Simulation summary

BaNd2S4 (space group No. 62) by r2SCAN+rVV10 shifted to the HSE06 gap → n∞ 2.40, electronic contribution to the dielectric constant 5.77, n(589 nm) 2.54, birefringence in the long-wavelength limit 0.023, birefringence at 589 nm 0.024, energy at which direct absorption first reaches 1 per micrometre 3.10 eV
AuScTe2 (space group P-421m) by r2SCAN shifted to the HSE06 gap with spin–orbit coupling → n∞ 3.90, electronic contribution to the dielectric constant 15.2, n(589 nm) 4.80, birefringence in the long-wavelength limit 0.336, birefringence at 589 nm 0.753, energy at which direct absorption first reaches 1 per micrometre 0.70 eV
CsRb4CuSb2 (space group No. 166) by r2SCAN+rVV10 shifted to the HSE06 gap → n∞ 2.52, electronic contribution to the dielectric constant 6.38, n(589 nm) 3.39, birefringence in the long-wavelength limit 0.346, birefringence at 589 nm 0.908, energy at which direct absorption first reaches 1 per micrometre 1.96 eV
KLiOsBr6 (space group No. 163) by r2SCAN+rVV10 shifted to the HSE06 gap → n∞ 2.09, electronic contribution to the dielectric constant 4.38, n(589 nm) 1.93, birefringence in the long-wavelength limit 0.070, birefringence at 589 nm 0.060, energy at which direct absorption first reaches 1 per micrometre 1.45 eV
CsKPoO3 (space group No. 164) by r2SCAN shifted to the HSE06 gap → n∞ 1.81, electronic contribution to the dielectric constant 3.27, n(589 nm) 1.85, birefringence in the long-wavelength limit 0.086, birefringence at 589 nm 0.101, Abbe value 25
CuBS2 (space group No. 4) by r2SCAN shifted to the HSE06 gap → n∞ 2.73, electronic contribution to the dielectric constant 7.46, n(589 nm) 3.38, birefringence in the long-wavelength limit 0.201, birefringence at 589 nm 0.598, energy at which direct absorption first reaches 1 per micrometre 2.00 eV
Sr5Bi3F (space group I4/mcm) by r2SCAN+rVV10 shifted to the HSE06 gap → n∞ 3.25, electronic contribution to the dielectric constant 10.6, n(589 nm) 3.88, birefringence in the long-wavelength limit 0.169, birefringence at 589 nm 0.186, energy at which direct absorption first reaches 1 per micrometre 0.78 eV
Gd3FeO6 (space group Cmc21) by r2SCAN+U shifted to the HSE06 gap → n∞ 2.02, electronic contribution to the dielectric constant 4.09, n(589 nm) 2.07, birefringence in the long-wavelength limit 0.037, birefringence at 589 nm 0.042, Abbe value 32
Li5CoF8 (space group No. 65) by r2SCAN+U shifted to the HSE06 gap → n∞ 1.47, electronic contribution to the dielectric constant 2.15, n(589 nm) 1.48, birefringence in the long-wavelength limit 0.020, birefringence at 589 nm 0.021, Abbe value 56
Na2LiIBr6 (space group No. 1) by r2SCAN+rVV10 shifted to the HSE06 gap → n∞ 2.25, electronic contribution to the dielectric constant 5.05, n(589 nm) 2.66, birefringence in the long-wavelength limit 0.953, birefringence at 589 nm 1.591, energy at which direct absorption first reaches 1 per micrometre 2.54 eV
TlFe2PdBr8 (space group No. 8) by r2SCAN+U+rVV10 shifted to the HSE06 gap → n∞ 2.26, electronic contribution to the dielectric constant 5.09, n(589 nm) 2.65, birefringence in the long-wavelength limit 0.022, birefringence at 589 nm 0.286, energy at which direct absorption first reaches 1 per micrometre 1.59 eV
BaSiAs2 (space group No. 15) by r2SCAN+rVV10 shifted to the HSE06 gap → n∞ 3.01, electronic contribution to the dielectric constant 9.06, n(589 nm) 3.50, birefringence in the long-wavelength limit 0.017, birefringence at 589 nm 0.041, energy at which direct absorption first reaches 1 per micrometre 1.93 eV